{"formula": "MoSi2-type Zr2Pd", "xc": "r²SCAN", "net spin moment [Bohr magnetons per atom]": 0.00}
{"formula": "HfGaSb", "sg": "I4/mmm, #139", "xc": "r²SCAN", "net spin moment [Bohr magnetons per atom]": 0.00}
{"formula": "Mg2GaSbO6", "sg": "R3", "xc": "r²SCAN+rVV10", "net spin moment [Bohr magnetons per atom]": 0.00}
{"formula": "AgMg2InTe4", "sg": "P21/m, #11", "xc": "r²SCAN", "net spin moment [Bohr magnetons per atom]": 0.00}
{"formula": "BaNbF6", "sg": "P-1", "xc": "r²SCAN", "remark": "the magnetic order is undecided", "net spin moment [Bohr magnetons per atom]": 0.00}
{"formula": "cubic VC", "xc": "r²SCAN+rVV10", "net spin moment [Bohr magnetons per atom]": 0.00}
{"formula": "Cr2UO9", "sg": "P-1, #2", "xc": "r²SCAN+rVV10", "net spin moment [Bohr magnetons per atom]": 0.00}
{"formula": "La3Rh4As4", "sg": "Pmmm, #47", "xc": "r²SCAN", "net spin moment [Bohr magnetons per atom]": 0.00}